Computed values

According to r2SCAN, interstitial H paired with La on the Zr site in monoclinic zirconium dioxide in P2₁/c, no. 14 (charge -2, C1 symmetry, atom: the defect's H, with 2 Zr, 4 O and 1 La as neighbours) has a highest single-atom vibrational wavenumber with all other atoms frozen of 1289 cm^-1, a ν̃_E (intermediate-stiffness axis, all other atoms fixed) of 1193 cm^-1 and an Einstein wavenumber along the softest principal axis (all other atoms fixed) of 896 cm^-1.

According to BEEF-vdW on rescaled rev-vdW-DF2 geometries, a substitutional Si impurity at a lattice site 2.1 Å beneath the (0001) surface of Ru (remark: the same calculation in rev-vdW-DF2 missed its lab check on pure metals) has an E_sub (Si replacing Ru, solid Si and Ru as references) of -0.68 eV and a segregation energy E_seg with respect to the same type of site at a depth of 4.2 Å (negative if this site is favoured) of -0.32 eV.

According to HSE06, Al on Si's site next to B on Si's site in alpha-quartz SiO2 in P3221 (charge -1, spin 1/2, about C1 symmetry, nucleus: Si with 4 O at 1.60 to 1.62 Å, 3.61 Å from the atom with the most spin) (remark: HSE06, which gave the structure, may spread the hole too far) has a spin-up minus spin-down electron count in the atom's Voronoi cell of 0.001 electrons and an atomic d spin population ρ_d (PAW sphere) of 0.001 electrons.

According to RPBE on rescaled rev-vdW-DF2 geometries, a substitutional Ni impurity at a lattice site 4.4 Å beneath the (110) surface of Mo (remark: the same calculation in rev-vdW-DF2 missed its lab check on pure metals) has an energy of substituting an atom from ferromagnetic solid nickel for molybdenum, with the removed atom going to solid molybdenum of 0.81 eV.

According to HSE06 ΔSCF on r2SCAN+rVV10 geometries, a Ga atom (bonded to Si of the surface) of reacted GaCl3 (split into Ga (on Si) and 3 × Cl (on Si)) on p(2×2) asymmetric-dimer reconstruction of clean Si(100) (coverage 0.85 per nm²) (remark: its lab check passed, but had no case like this; its calibration, in a metal, may not carry over; other products may be lower) has a Ga 2p3/2 BE (vs. E_vac of the adsorbate-free surface, one-point calibration to experiment) of 1122.91 eV.

According to ωB97M-V/SMD//B3LYP-D4 with no outer waters, [Ag(OH)₂]− in water (linear, singlet) has a Wiberg index for the silver–hydroxide bond of 0.31.

According to harmonic transition-state theory on rev-vdW-DF2, the PH dissociation step (PH* → H* + P*) on IrSi(011) with Si termination in the b < a < c setting (remark: this method missed its lab check on barriers) has a log₁₀ of the forward rate constant k_f (s⁻¹) at 200 °C of 10.0, a log₁₀ of the forward rate constant k_f (s⁻¹) at 300 °C of 10.5, a log₁₀ of the forward rate constant k_f (s⁻¹) at 400 °C of 10.9 and a log10 of the site-normalized backward rate constant in s⁻¹ at unit coverages, 300 °C of 10.9.

At the HSE06 level, B on the C site paired with B on the C site in 4H-silicon carbide in P6₃mc, no. 186 (in its lowest form at each charge) (remark: a charge isn't stable at this strain; not checked against measurements) shows a change in defect formation energy at -1% strain under uniaxial stress along [100] for charge state +1, most favorable orientation, Fermi level at the VBM of -28 meV.